B1 Fe1 Y1 in P4/nmm, neutral B-site vacancy, 24-atom cell / GGA-PBEsol / near-Fermi-level density of states (DOS, window half-width ≈ 0.4 eV) 0.968 states/eV per atom / spin polarization near the Fermi level -15.37 % / total magnetic moment per cell 6.82 μB / largest atomic spin magnetic moment 1.427 μB
WPt2 in Immm, Cd substituting for W, 1 in 9 / GGA-PBEsol / near-Fermi-level density of states (DOS, window half-width ≈ 0.4 eV) 0.540 states/eV per atom
Ca1 Cl4 Cu1 in I4/mcm / GGA-PBEsol / near-Fermi-level density of states (DOS, window half-width ≈ 0.4 eV) 0.257 states/eV per atom / spin polarization near the Fermi level -7.92 % / largest atomic spin magnetic moment 0.419 μB
AlB2-type NbB2 in P6/mmm / rSCAN / near-Fermi-level density of states (DOS, window half-width ≈ 0.4 eV) 0.337 states/eV per atom
SrMg5Sn2O in Cm / GGA-PBEsol / near-Fermi-level density of states (DOS, window half-width ≈ 0.4 eV) 0.304 states/eV per atom / GH 10.13 GPa / aggregate Young's modulus Y (VRH) 28.35 GPa / frequency of the highest optical mode at Γ in the computed cell 317.9 cm⁻¹ / mixing energy relative to Sr6Sn2O and Mg6Sn2O in the P-3m1 structure 41.77 meV atom⁻¹ / Hill-averaged Poisson ratio 0.399
C2 Co2 Cr3 Fe1 Y2 in Fmmm / GGA-PBEsol (remark: not the ground state) / near-Fermi-level density of states (DOS, window half-width ≈ 0.4 eV) 1.009 states/eV per atom / spin polarization near the Fermi level -14.74 % / GH 82.56 GPa / aggregate Young's modulus Y (VRH) 213.6 GPa / frequency of the highest optical mode at Γ in the computed cell 636.9 cm⁻¹ / largest atomic spin magnetic moment 1.251 μB
Cr1 Mn1 V4 in P4/mmm, neutral vanadium-site vacancy (next to 1 Cr, 4 Mn and 9 V), 24-atom cell / r2SCAN+rVV10 / near-Fermi-level density of states (DOS, window half-width ≈ 0.4 eV) 1.040 states/eV per atom
Au1 Hf1 Ni4 in F-43m / HSE / near-Fermi-level density of states (DOS, window half-width ≈ 0.4 eV) 0.432 states/eV per atom
Al4 Mo1 Nb1 Ni2 in P-4m2, neutral Al-site vacancy (next to 4 Al, 4 Nb and 4 Ni), 32-atom cell / HSE / near-Fermi-level density of states (DOS, window half-width ≈ 0.4 eV) 0.571 states/eV per atom
Au1 Nb2 Pt9 in P4/mmm, Ti on the Nb site, 1 in 8 / GGA-PBEsol / near-Fermi-level density of states (DOS, window half-width ≈ 0.4 eV) 0.532 states/eV per atom
In2GaTe2Se in C2, S substituting for Se, 1 in 5 / BEEF-vdW / near-Fermi-level density of states (DOS, window half-width ≈ 0.4 eV) 0.426 states/eV per atom
Cu4 Pd1 Ta1 in F-43m, vanadium on the Ta site, 1 in 4 / r2SCAN+D3(BJ) (remark: doubtful: the average over energy may be far from the value at the Fermi level itself, and can even change the other way) / near-Fermi-level density of states (DOS, window half-width ≈ 0.4 eV) 0.492 states/eV per atom